Calculated properties

LuBiO3 (Pnma) was studied in r²SCAN+SOC, where its calculated largest eigenvalue gap in the neighborhood of the Fermi level equals 2.950 eV and its calculated HOMO-LUMO gap equals 2.950 eV.

Within vdW-DF2, Pt5Se7STe2 (P-1) (far pair) (remark: doubtful: it includes the strain energy of another functional's geometry) is found to have a pair interaction energy E_int (negative values indicate attraction) of -0.010 eV.

Within DFT (PBEsol), SiGe (P4122) is found to have a calculated largest eigenvalue gap in the neighborhood of the Fermi level of 0.318 eV and a calculated HOMO-LUMO gap of 0.318 eV. In experiments on Si0.5Ge0.5 (alloy, amorphous), the optical gap is 1.43 eV (film, hydrogenated a-Si,Ge:H, about 50 at.% Ge, magnetron sputtered, Tauc plot).

MgAl2O4 spinel (Fd-3m) was studied in DD-r²SCANH, where its calculated largest eigenvalue gap in the neighborhood of the Fermi level equals 9.315 eV and its calculated HOMO-LUMO gap equals 9.315 eV.

Within DFT (PBEsol), NaSr2Pb2B3N6 (Fmmm) is found to have an atomic volume of 15 A^3/atom.

Neutral Co_Fe (site 1 of 3) in intermetallic Fe14CoPt (Pm-3m) (32-atom cell) was studied in r2SCAN meta-GGA, where its electronic density of states near the Fermi level (within about 0.4 eV) equals 0.538 states/eV per atom, its electron spin polarization in an energy window around EF equals -50.26 %, its total spin moment per cell equals 79.23 μB and its maximum spin magnetic moment on a single atom equals 2.924 μB.

The (0 1 0) surface of indium aluminum arsenide In2Al3As5 (Cm) (8.3 Å film) was studied in r²SCAN+rVV10, where its surface energy γ equals 0.8 J/m2.

Within vdW-DF3-opt2, the (1 0 1) surface of hafnium titanium indium carbide Hf2Ti4In2C (I4/mmm) (4.9 Å film) (remark: doubtful: it includes the strain energy of another functional's geometry) is found to have a surface energy γ of 1.8 J/m2.

In3Al2N2P3 (0 1 0) (Imm2) (7.7 Å film) was studied in r2SCAN meta-GGA, where its electron affinity χ equals 4.3 eV.

Neutral Co_In in indium cobalt fluoride InCoF6 (R-3) (32-atom cell) was studied in r2SCAN meta-GGA, where its total spin moment per cell equals 20 μB and its maximum spin magnetic moment on a single atom equals 3.243 μB.

Within r²SCAN+D3(BJ)-ATM+SOC, Cu_In in intermetallic Pd3In (Pm-3m) (12.5% Cu) is found to have an electronic density of states near the Fermi level (within about 0.4 eV) of 0.760 states/eV per atom.

Within r2SCAN meta-GGA, As substituting for N (site 2 of 3) in Hf4Zr2CN5 (C2/m) (1 in 15) (remark: doubtful) is found to have a substitutional energy of 4.8 eV.

Neutral P_i in indium aluminum phosphide In2AlP3 (Pm) (24-atom cell) was studied in rVV10 (remark: doubtful), where its total spin moment per cell equals 0.107 μB and its maximum spin magnetic moment on a single atom equals 0.025 μB.

intermetallic MnAu6Ag2 (1 0 0) (C2/m) (8.6 Å film) was studied in MS-B86bl, where its net spin moment equals 0.5 μ_B/atom.

Within vdW-DF3-opt2, intermetallic MgZrNi2Bi2 (1 1 0) (I-42d) (4.4 Å film) is found to have an ionization potential of 4.2 eV.

The (1 0 0) surface of rubidium magnesium silver telluride RbMgAgTe2 (I-4m2) (11.2 Å film) was studied in HSE06 hybrid DFT, where its calculated smallest valence-to-conduction band gap at the same k-point equals 1.480 eV.